First-principles data

| formula | space group | case | method | remark | result |
|---|---|---|---|---|---|
| clean ruthenium (0001) surface | - | reaction Ru(dmbd)(CO)3 → Ru(dmbd)(CO)2* + CO* (Ru(dmbd)(CO)3 = tricarbonyl(2,3-dimethylbutadiene)ruthenium) at a full inhibitor layer of butanal (bound by butanal → C4H7O* + ½ H2; 3.8 per nm²), less one molecule per cell,, surface cell area 1.57 nm² | rev-vdW-DF2//r2SCAN+rVV10 | not checked against measurements; the inhibitors move aside, over an unknown barrier | reaction energy before product desorption, relative to the separated reactants -2.52 eV |
| neutral Sn atom interacting with a neutral Ir atom in vacuum | - | state: lowest found, energy reference: free atoms | scalar-relativistic CCSD(T) | not checked against measurements; lacks spin-orbit coupling, which matters here | interaction energy at a separation of 1.8 Å 5.138 eV; interaction energy at a separation of 2 Å -1.119 eV; interaction energy at a separation of 2.2 Å -3.250 eV |
| freestanding 1T-ZrS₂ monolayer with one Zr vacancy | - | - | dielectric-dependent range-separated hybrid r2SCAN | one charge is never the lowest in HSE06 (negative U); such values missed their lab check | (0/−) charge transition level above the VBM 2.28 eV; (0/−) charge transition level below the CBM 0.58 eV; ε(0/-1) − E_vac -5.22 eV; (−/2−) charge transition level above the VBM 1.61 eV; (−/2−) charge transition level below the CBM 1.25 eV; ε(-1/-2) − E_vac -5.89 eV |
| a-Si₃N₄ surface bearing 4.3 NH₂ groups and 4.3 NH groups per nm² | - | reaction [C2H3O2]* + MoOF4 → F* + [C2H3O2]MoOF3 at a full inhibitor layer of acetic acid (bound by AcOH + NH2* → C2H3O2* + NH3; 4.3 per nm²), surface cell area 1.16 nm² | r2SCAN+rVV10 | not checked against measurements; a higher saddle may lie on the way; an unconfirmed saddle; its edge-sharing tetrahedra may be unusually reactive; one patch of a glass that a learned potential made; the slab has a lower form | E_TS relative to the separated reactants 0.61 eV; energy barrier with respect to the adsorbed state 1.89 eV |
| bixbyite scandium oxide | - | Sc vacancy next to Sc-site B, lowest-energy state along the hop path | HSE06 | a rival form or path lies close; not checked against measurements | relaxation volume at charge -3, Fermi level at the top of the valence band 8.3 Å^3; Ω_rel for q = -3 with E_F at the conduction-band minimum 4.4 Å^3 |
| β-gallium oxide | - | H interstitial next to O-site C, charge +1, on the O site with 3 Ga at 1.84 to 1.94 Å, atom: O with 1 H at 1.05 Å, 3 Ga at 1.91 to 2.13 Å and 1 O at 2.48 Å, 1.0 Å from the defect | r2SCAN | - | ground-state q_Bader(O) -1.33 e; Bader charge difference Δq of O (defective minus pristine crystal) -0.03 e |
| CH₃CH₂C(O)CCCHCHC* → CH₃CH₂C(C)O* + CCHCHC* on Mo(321) | - | - | optB88-vdW//rev-vdW-DF2 | the same calculation in rev-vdW-DF2 missed its lab check | E_TS − E_IS, with the adsorbed reactant as initial state 0.93 eV |
| alpha-alumina | R3̄c, #167 | Ru interstitial, minimum-energy configuration at every charge state | HSE06 | the supercell may bias an open shell's anisotropy; not checked against measurements | linear strain dependence of the formation energy under in-plane biaxial tension on (001), defect charge +1, Fermi level pinned at the valence band edge -261 meV/%; strain derivative of the defect formation energy for uniaxial stress along [100] (tensile strain positive), charge state +1, E_F at the VBM, minimum over defect orientations -113 meV/%; max ∂E_form/∂ε for [100] uniaxial stress, tension positive, maximum taken over orientations, charge state q = +1, ε_F = VBM -75 meV/% |
| HF on amorphous Ta₂O₅ with 4.7 OH/nm² | - | undissociated, 0.79 molecules/nm² | r2SCAN+rVV10 | not checked against measurements; one small patch, and a learned potential made the glass; the surface is metastable, as it has a lower form | E_ads (negative for stable adsorption) -0.91 eV |
| O vacancy near the amorphous HfO₂/amorphous InGaZnO₄ interface | - | 0.8 Å into the amorphous HfO2 from interface 1, at a site bonded to 1 Ga + 2 Hf + 1 Zn, Fermi level at the VBM of amorphous InGaZnO4, against O2 molecules | r2SCAN | one site in one model; a nearby site is lower; a lower state of another sort isn't counted; includes a wider rearrangement of the stack; not converged with the cell's size; a lower structure may be missing; not checked against measurements | formation energy of the defect with charge q = +2 -1.50 eV |
| aqueous [VCl(OH)(H2O)4]⁺ | - | octahedral, triplet | ωB97M-V/SMD//B3LYP-D4 with no outer waters | - | Wiberg index for the vanadium–chlorine bond 0.61; V–OH Wiberg bond index 0.90; lowest V–O(H2O) WBI 0.26; largest V–water Wiberg bond order 0.30 |
| LaAlO₃ in the amorphous state | - | reaction La-O + NH3 → La-NH2 + H-O of one molecule with one La-O bond, at one 2.37 Å bond picked for a low product, with the attacked La bonded to 6 O, and the leaving O to 4 La at angles of 96°, 115° and 138° to the bond | r2SCAN+rVV10 | a learned potential made the glass; other bonds change too | ZPE(pre-reaction complex) − ZPE(free molecule) − ZPE(empty glass) 0.16 eV |